Calculated properties

amorphous InGaZnO4 with 6.9 OH per nm², band of the umbrella of CH3 bonded to C (mixed with the wag of CH2 bonded to C and N; 2 modes per cell) at the reacting site before the step O-SiH2(NEt2)* + H2O → O-SiH2(OH)* + HNEt2 (earlier: SiH2(NEt2)2 binds at O-H and loses NEt2 as HNEt2), 1.2 nm² cell
functional: r2SCAN+rVV10
remark: such values missed their lab check in r2SCAN+rVV10; one small patch, and a learned potential made the glass
intensity-weighted ⟨ν̃_harm⟩: 1391 cm-1

Si(001)-2×1 surface without adsorbates, band of the Sn-H stretch of SnH bonded to three Si (one mode per cell) at the reacting site after the step GeH4(g) → GeH3* + H* (at the two atoms of one dimer (bare Si and bare Sn)), lateral cell size 2.4 nm²
functional: PBEsol
remark: the product may have lower forms
harmonic normal-mode frequency: 1821 cm-1